Computed values

Task: estimate the GGA-PBEsol result for a (001) film of NiFe (about 9 Å thick ({10-10} on the underlying hexagonal axes), with Ru for the outermost Fe).
Answer: work function Φ 4.99 eV

Q: What does GGA-PBEsol give for the (11-20) surface of ZrWC2 (P-6m2) (d_slab = 4.6 Å)?
A: The work function Φ is 3.66 eV.

Q: What does GGA-PBEsol give for a (001) film of NiGe (about 12 Å thick)?
A: The work function Φ is 4.45 eV.

Q: What does GGA-PBE give for the (110) surface of Ta2W (P4/mmm) (d_slab = 6.9 Å)?
A: The work function Φ is 4.74 eV.

Q: What does r²SCAN give for the (100) surface of Ca2Au2Pb (P4/mbm) (d_slab = 11.9 Å)?
A: The work function Φ is 2.84 eV.

Task: estimate the GGA-PBEsol result for the (100) surface of NbO2 (C2/m) (6.1 Å film).
Answer: work function Φ 2.84 eV

Q: What does LDA give for the (11-20) surface of MgBi (P-6m2) (d_slab = 7.3 Å)?
A: The work function Φ is 3.94 eV.

Task: estimate the r²SCAN result for the (110) surface of ordered Hf0.8Ti0.2N (I4/mmm) (d_slab = 6.7 Å).
Answer: work function Φ 2.14 eV

Q: What does LDA give for the (001) surface of tetragonal WSi2 (I4/mmm) (d_slab = 7.8 Å)?
A: The work function Φ is 4.72 eV.
In experiments on WSi2 (I4/mmm), the work function is 4.62 eV.

Q: What does GGA-PBE give for the (11-20) surface of CoAg (P-6m2) (d_slab = 6.8 Å)?
A: The work function Φ is 4.30 eV.

Task: estimate the r²SCAN result for the (11-20) surface of Ti2CoCuSb2 (R3m) (d_slab = 6.3 Å).
Answer: work function Φ 4.36 eV

Q: What does r²SCAN give for the (110) surface of NbPt2Al3 (Pmc21) (d_slab = 3.7 Å)?
A: The work function Φ is 4.17 eV.

Q: What does GGA-PBEsol give for the (010) surface of HfVO4 (Cmmm) (d_slab = 9.9 Å)?
A: The work function Φ is 4.90 eV.

Task: estimate the GGA-PBE result for a thin (001)-oriented layer of AuGa (about 10 Å thick, with zinc in place of the outermost gallium).
Answer: work function Φ 4.27 eV

Task: estimate the GGA-PBE result for the (010) surface of B27-TiB (d_slab = 6.1 Å).
Answer: work function Φ 3.87 eV

Q: What does LDA give for the (100) surface of YSc5N6 (C2/m) (d_slab = 14.3 Å) (remark: doubtful)?
A: The work function Φ is 3.59 eV.